Crystal	Symmetry	Case	Method	Remark	Result	lab value
WMoC2	Pmm2	-	LDA	doubtful: it includes the strain energy of another functional's geometry	ΔEf -0.27 eV/atom	-
CsBiO3	Pm-3m	on the lattice of RbBiO3	PW91	doubtful	density of states within about 0.2 eV of the Fermi energy 0.563 states/eV per atom	-
gallium monophosphide	-	-	PBE	-	ΔEf -0.42 eV/atom	formation enthalpy = -100.2 kJ/mol (zincblende, 298 K)
ordered Sc0.5Ga0.5N	Cm	-	RPBE	-	mean atomic volume 13.5 Å^3/atom	-
ordered Si0.5Ge0.5	Pmma	(010) biaxial strain, ε = -1%	PET-OMAD-S (machine-learned potential)	-	strain-induced change in total energy 2.151 meV atom⁻¹; half-trace of the in-plane stress tensor (compression negative) -1.617 GPa	-
Al5GaP6	P31m	(0001) biaxial strain, ε = -1.6%	HSE06	-	theoretical Eg (direct) 2.776 eV	-
SrCd2CO	P3m1	-	PBEsol	-	crystal density 6.511 g/cm³; average nearest-neighbor distance 2.388 angstrom; lattice constant a 3.848 angstrom; lattice parameter c 6.769 angstrom; mean radius of the first coordination shell around the cadmium site 2.267 angstrom	-
ordered HgTe0.5S0.5	R-3m	-	PBEsol	-	crystal density 9.794 g/cm³; average nearest-neighbor distance 2.829 angstrom; lattice constant a 4.025 angstrom; lattice parameter c 20.33 angstrom; Hg-site bond length averaged over the 6 nearest neighbours 2.879 angstrom	-
trigonal tellurium	-	(0001) biaxial strain, ε = +1%	PBEsol+D3(BJ)	-	min. optical phonon freq. at Γ (imag. as negative) 82.97 cm-1	-
platinum(IV) selenide	-	nanosheet	PBE	-	theoretical bandgap 1.42 eV	-
GeSiS2Se2	P1	ordering with P1 symmetry, 58% of pairs unlike	LDA	-	ΔEf -0.43 eV/atom	-
dihydrogen monoxide	P42nm	-	LDA	-	CBM effective mass 0.42 m0	-
B1 barium monosulfide	-	-	PBEsol	-	theoretical Eg (direct) 2.094 eV	smallest direct gap = 3.94 eV (NaCl structure, 2 K, at X)
AuCu2I3	P3m1	+1.2% uniaxial strain along [11-20]	PBE+D3(BJ)	-	theoretical Eg (direct) 0.577 eV	-
CdMnTe2	P-4m2	-	MACE-MPA-0 (machine-learned potential)	-	ΔEf -0.32 eV/atom	-
Ni4HCl	P2/m	-	PET-OMat-S (machine-learned potential)	-	min. optical phonon freq. at Γ (imag. as negative) 52.42 cm-1	-
TaVC2	P4/mmm	-	optB86b-vdW	-	mean atomic volume 10.2 Å^3/atom	-
Hf2WVO8	Cmmm	-	LDA	-	density of states within about 0.4 eV of the Fermi energy 0.516 states/eV per atom; spin polarisation near the Fermi level 47.68 %; maximum local spin moment 2.217 μB	-
Hf3Mo3Sn2	R32	(11-20) biaxial strain, ε = +1.2%	SevenNet-l3i5 (machine-learned potential)	-	mean atomic volume 19.1 Å^3/atom	-
high quartz (silicon(IV) oxide)	-	(11-20) biaxial strain, ε = -3%	PBE	-	half-trace of the in-plane stress tensor (compression negative) -5.941 GPa	-
AuBiTe2	P3m1	-	PBE+D3(BJ)	-	ΔEf 0.09 eV/atom	-
GeSi2O6	C222	-	revPBE	-	theoretical bandgap 4.48 eV	-
ordered PbTe0.5S0.5	R-3m	using the In2TeS cell parameters	PBEsol	-	average nearest-neighbor distance 2.888 angstrom; Pb-site bond length averaged over the 6 nearest neighbours 2.943 angstrom	-
Fe2PCl	P4mm	+2% axial strain along [110] at fixed cross-section	LDA	-	magnetization M 1.06 μB per atom	-